Computed values

## A-type La<sub>2</sub>O<sub>3</sub>, interstitial B
r2SCAN with HSE06 band edges results
remark: a lower state may be missing; a further charge may be stable
most positive stable charge state: 3 e
minimum stable charge q<sub>min</sub>: -3 e

## elementary step RhCl(CO)<sub>2</sub>* + AlI<sub>3</sub>* → AlClI<sub>3</sub>* + Rh(CO)<sub>2</sub>* on Al/Rh-terminated RhAl(110)
optB88-vdW//rev-vdW-DF2 results
remark: this method puts whole depositions too far uphill
reaction energy with each species adsorbed separately: -0.39 eV

## amorphous SiO2 with 4.1 Si-CH3 per nm², C atom (in C7H6O; bonded to H and 2 C; one of 5 alike) of reacted benzaldehyde (turned into C8H9O (with CH3 from the slab, on Si)), coverage 0.69 per nm²
r2SCAN ΔSCF on r2SCAN+rVV10 geometries results
remark: its lab check passed, but had no case like this; one small patch, and a learned potential made the glass; other products may be lower
E<sub>B</sub>(C 1s) (adsorbate-free surface E<sub>vac</sub> = 0, calibrated to one experimental line): 289.13 eV

## reaction step from AlH<sub>3</sub>Br* and MoO<sub>2</sub>Br* to MoHO<sub>2</sub>Br* and AlH<sub>2</sub>Br* on the Mo(110) facet
optB88-vdW//rev-vdW-DF2 results
remark: this method puts whole depositions too far uphill; a bond is so stretched that an adsorbate may be little more than its pieces
reaction energy with each species adsorbed separately: 0.02 eV

## gallium zinc oxide (amorphous, 2 Ga per 1 Zn), Ga atom (bonded to 4 O; 3.14 Å from the defect) at an O vacancy holding one H (charge -1; as H on metal; the missing O was bonded to 2 Ga and 1 Zn; nearest metals Ga at 1.3 Å, Ga at 2.0 Å, Zn at 2.1 Å, Ga at 3.1 Å and Ga at 3.3 Å)
HSE06 on r2SCAN geometries results
remark: such values missed their lab check; a learned potential made the glass; metals trap two of the electrons, and in HSE06 such forms are almost never as stable as charge +1
⁷¹Ga C_Q: -8.6 MHz

## free-standing HfO<sub>2</sub> slab (parent phase: monoclinic P21/c, orientation: (-111), cation layers: 5), with 1 × (O replaced by 2 F) on each face per 44 Å² cell
one-shot HSE06 on r2SCAN+rVV10 orbitals and geometries results
remark: not checked against measurements
surface energy γ (mean of both faces, relative to the crystal and free HF and H2O at 0 K): 0.3 J/m^2
energy measured from bulk monoclinic (P21/c) and reservoirs of free HF and H<sub>2</sub>O at 0 K: 85.8 meV per cation
energy of the exchange reaction between the bare film and HF, evolving H<sub>2</sub>O, per O replaced by 2 F (negative if exothermic): -2.214 eV
ionisation energy minus that of the adsorbate-free film (taken from the bulk valence band edge, mean of both sides): 0.11 eV

## an adlayer of atomic H on Rh(111), 1.01 nm² cell
rev-vdW-DF2 results
work function for an areal density of 13.9 adsorbates per nm²: 5.43 eV
adsorbate Bader charge, averaged over the adlayer, at 13.9 adsorbates/nm²: -0.14 e
work function for an areal density of 15.9 adsorbates per nm²: 5.40 eV
adsorbate Bader charge, averaged over the adlayer, at 15.9 adsorbates/nm²: -0.13 e
work function for an areal density of 19.9 adsorbates per nm²: 5.23 eV
adsorbate Bader charge, averaged over the adlayer, at 19.9 adsorbates/nm²: -0.10 e

## tetragonal Ta<sub>4</sub>N<sub>3</sub> (space group I4/mmm), diffusion of Ta-site Cu via Ta vacancies, an ordered alloy
PBEsol on r2SCAN geometries results
remark: not checked against measurements
vacancy–solute binding energy, positive for attraction: 0.32 eV

## bare Mo(110) vs. a-SiO<sub>2</sub> (4.1 OH/nm²), initial uptake of MoO2Cl2 after the inhibitor (diethylamino)trimethylsilane (100 Pa; a layer with a one-molecule gap in each cell wherever it stays), precursor at 10 Pa
transition-state theory on rev-vdW-DF2//r2SCAN+rVV10 (no better than guessing on published processes) results
remark: this method missed its lab check on sticking probabilities; first steps on ideal surfaces, not a film's selectivity; one patch of a glass that a learned potential made; the slab has a lower form; this approach missed its lab check on selectivity; uptake on Mo(110) may be too high
log10 of the uptake selectivity for Mo(110) over SiO<sub>2</sub> (ratio of rates) at 250 °C: 7.5

## 2H-WSe<sub>2</sub> (space group P6<sub>3</sub>/mmc), O replacing Se, 2H polytype, at the measured lattice, charge 0, C3v symmetry, local vibrational mode: the highest of 3
r2SCAN results
ω<sub>harm</sub>: 526 1/cm
¹⁸O-labelled mode wavenumber in the harmonic approximation (label replacing the ¹⁶O of the defect): 498 1/cm

## a-Al<sub>2</sub>O<sub>3</sub> with an OH site density of 7.2 sites/nm², bis(ethylbenzene)molybdenum adsorbed on a full inhibitor layer of bis(dimethylamino)dimethylsilane (bound by SiMe2(NMe2)2 + H* → SiC4H12N* + C2H7N; 1.8 per nm²), less one molecule per cell,, 1.11 nm² cell
optB88-vdW//r2SCAN+rVV10 results
remark: not checked against measurements; crowded by its periodic images; one patch of a glass that a learned potential made; the slab has a lower form
adsorption energy for molecular (undissociated) adsorption, negative if favorable: -1.62 eV

## gas-phase reaction Ti(NiPr2)(OMe)3 → Ti(OMe)3 + NiPr2
CCSD(T)//PBE0-D3(BJ) results
remark: not checked against measurements
BDE_298: 306.6 kJ/mol

## perovskite-phase CaTiO<sub>3</sub> with Si occupying 1 of the Ti sites in 8 formula units, stress-free, space group P-1, pseudocubic axes a ≤ b ≤ c
PBEsol on r2SCAN+rVV10 geometries results
remark: not checked against measurements
average calcium Born charge along a: 2.44 e
average Born effective charge of Ca along the b axis: 2.47 e
average Born effective charge of Ca along the c axis: 2.47 e
average titanium Born charge along a: 6.85 e
average Born effective charge of Ti along the b axis: 6.82 e
average Born effective charge of Ti along the c axis: 6.81 e

## SiH<sub>4</sub>-adsorbed slab of hydroxylated tetragonal SrTiO<sub>3</sub>(001), SrO-ended, with 3.3/nm² OH bridging pairs of Sr and 3.3/nm² lattice OH, coverage 0.83 per nm², intact
r2SCAN+rVV10 results
remark: the real surface's reconstruction is left out; the surface is metastable, as it has a lower form
shortest bond from adsorbate H to surface Sr: 2.53 angstrom
shortest bond from adsorbate Si to surface O: 1.80 angstrom
maximum change in Si–H bond length upon adsorption: 0.119 angstrom

## short-circuited Pt/PbTiO<sub>3</sub>/Pt heterostructure (tetragonal P4mm film, all layers (001)-oriented), 17 cation planes thick, ending in PbO, fcc Pt strained to fit the film, abrupt single-domain model, with La in place of all the outermost cations at its top interface, polarized toward the top interface, at the interface that the polarization points away from
r2SCAN+rVV10 results
remark: not checked against measurements
interface distance d from the film's terminal cations to the electrode's first atomic layer: 2.56 angstrom
Δz<sub>buckling</sub> (first electrode layer): 0.33 angstrom
areal Bader charge density of the nearer half of the electrode: 0.52 e/nm²
mean O Bader charge (outermost O sites of the film): -1.11 e
Δz<sub>max</sub> of the film's O beyond its outermost cations: 0.34 angstrom

## oxygen vacancy in amorphous In–Zn–O (In:Zn = 1:2)
r2SCAN results
remark: a learned potential made the glass; not checked against measurements
std. dev. over sites of the lowest single-hop barrier for the vacancy to move, charge +2: 0.23 eV

## interstitial H near the interface of Al2O3 on GaN(0001), 5.1 Å into the GaN from interface 2, the N face, (000-1), of GaN against Al2O3, bonded to 1 N at charge +1, bonded to 3 Ga at charge -1
r2SCAN results
remark: one site in one model; a metastable level in HSE06; the same calculation in HSE06 missed its lab check
E<sub>t</sub> − E<sub>v</sub> (0/-1), GaN: 1.41 eV

## NH<sub>2</sub>/NH-terminated β-Si<sub>3</sub>N<sub>4</sub>(0001) (6.0 NH<sub>2</sub> nm⁻², 6.0 NH nm⁻²), band of the antisymmetric N-H stretch of weakly hydrogen-bonded NH2 bonded to Si (4 modes per cell) at the reacting site before the step N-MoF5* + N2H4 → N-MoF4(NHNH2)* + HF (earlier: MoF6 binds at N-H and loses F as HF; one surface proton had also moved), 1.5 nm² cell
PBEsol results
remark: not checked against measurements; rough, from few k-points
IR intensity per cell summed over both in-plane directions: 420 km/mol

## monoclinic InGaZnO<sub>4</sub> (space group P2/m), interstitial N, Ga and Zn ordered in rows, charge +1, spin 1, about Cs symmetry, nucleus: O with 1 N at 1.24 Å, 1 Ga at 2.11 Å and 1 In at 2.31 Å, 1.24 Å from the atom with the most spin
DD-PBE0 on HSE06 geometries results
remark: this charge is never the stable one
¹⁷O isotropic hyperfine coupling constant: -23.5 MHz
A<sub>dip</sub>(¹⁷O) (A∥ = A<sub>iso</sub> + 2A_dip): 25.5 MHz
¹⁷O quadrupolar coupling constant C<sub>Q</sub>: -6.73 MHz
integrated spin magnetization in the atom's Voronoi volume: 0.548 electrons

## cubic Ir (space group Fm-3m), B step edge (close-packed, triangular microfacet) on the (111) face, unreconstructed, one layer high, from the vicinal (553) surface with terraces 10.2 Å wide
r2SCAN+rVV10 on rescaled PBEsol geometries results
remark: such dipoles came out smaller than the few measured ones
step dipole moment per repeat unit (positive when it reduces the work function): 0.233 D

## Cu single atom on freestanding graphene with a one-hexagon pore whose 6 edge atoms are singly passivated by H, where it lands
r2SCAN+rVV10 results
net Bader charge of Cu: 0.17 e
Hirshfeld moment on Cu: 0.57 μ_B
total magnetic moment: 1 μ_B
closest Cu–C distance: 1.98 angstrom

## H-covered diamond(001)-2×1, neutral N atom on C's site, 1.01 nm² cell
r2SCAN+rVV10 results
remark: a carrier lies partly on the slab's underside; its electronic state is in doubt
average N–host bond length in the topmost atomic layer: 1.56 angstrom
mean length of the N atom's bonds to the host (in the fourth atomic layer (under a dimer row)): 1.53 Å

## single Bi atom on freestanding pristine monolayer GaSe, at the transition state for passing through
r2SCAN+rVV10 results
magnitude of z relative to the sheet midplane: 0.13 angstrom
net Bader charge of Bi: 0.17 e
Hirshfeld moment on Bi: 0.28 μ_B
total magnetic moment: 1 μ_B
closest Bi–Ga distance: 2.73 angstrom
closest Bi–Se distance: 2.80 angstrom

## dissociation of adsorbed cyclo[CH(SiI<sub>2</sub>)CHCHCHCH] into adsorbed Cp and SiI<sub>2</sub> on Si-terminated PtSi(011) (lattice parameters b < a < c)
optB88-vdW//rev-vdW-DF2 results
remark: the same calculation in rev-vdW-DF2 missed its lab check
forward barrier E<sub>a</sub>,fwd, referenced to the adsorbed reactant: 1.21 eV

## one Al atom on free-standing monolayer h-BN with a single N vacancy, at the transition state for passing through
r2SCAN+rVV10 results
deformation energy of the sheet: 7.73 eV

## Si2N2O (space group Cmc21), P on Si's site, charge 0, spin 1/2, about C1 symmetry, nucleus: Si with 1 O at 1.62 Å and 3 N at 1.71 to 1.73 Å, 3.02 Å from the atom with the most spin
HSE06 results
remark: this charge is never the stable one; the isotropic part lacks core polarization
A<sub>iso</sub>(²⁹Si): -29.7 MHz
²⁹Si anisotropic hyperfine parameter b (with A∥ = a + 2b): -2.02 MHz

## phosphosilicate glass with one P to eight Si (modelled as Si32P4O74), one CH4 molecule
r2SCAN+rVV10 results
remark: not checked against measurements; the glass is a bond-switching model
solution energy at the most stable site (relative to the free gas, negative if bound, median of 5 cells): -0.32 eV
solution energy E<sub>sol</sub> including ZPE at the lowest-energy site (vs. the free gas, negative = bound, median of 5 cells): -0.26 eV

## gas-phase reaction TaBr<sub>5</sub> + CH<sub>3</sub>OH → Ta(CH<sub>3</sub>O)Br<sub>4</sub> + HBr
transition-state theory with Eckart tunneling on PBE0-D3(BJ)//ωB97X-D3(BJ) results
remark: the same calculation in ωB97M-V missed its lab check on rates; overstated, as the saddle lies below the reactants
base-10 logarithm of the limiting high-pressure rate constant k<sub>∞</sub> in cm³ molecule⁻¹ s⁻¹ at 100 °C: -13.3
base-10 logarithm of the limiting high-pressure rate constant k<sub>∞</sub> in cm³ molecule⁻¹ s⁻¹ at 200 °C: -13.4
base-10 logarithm of the limiting high-pressure rate constant k<sub>∞</sub> in cm³ molecule⁻¹ s⁻¹ at 300 °C: -13.5
base-10 logarithm of the limiting high-pressure rate constant k<sub>∞</sub> in cm³ molecule⁻¹ s⁻¹ at 400 °C: -13.5

## gaseous MoO(BCl2O)Cl3
ωB97X-D3(BJ) results
total dipole moment: 0.29 D

## bond scission in a free Co(SiCl<sub>3</sub>)(CO)<sub>4</sub> molecule to form Co(CO)<sub>4</sub> and SiCl<sub>3</sub>
r2SCAN-D4//ωB97X-D3(BJ) results
remark: not checked against measurements; the double hybrid and the other functionals disagree
BDE(0 K): 2.59 eV

## B2 LaMg (space group Pm-3m), r2SCAN structure
HSE06 + Boltzmann transport with a constant mean free path results
remark: the same calculation in r2SCAN missed its lab check
ordinary low-field Hall coefficient R<sub>H</sub> at 295 K (negative for electrons): -0.772 ×10⁻¹⁰ m³/C

## free pair of neutral boron and phosphorus atoms, lowest electronic state found, head-on collision, by centre-of-mass energy
scalar-relativistic Hartree-Fock results
remark: not checked against measurements
distance of closest approach at 1000 eV: 0.2766 angstrom
distance of closest approach at 3000 eV: 0.1507 angstrom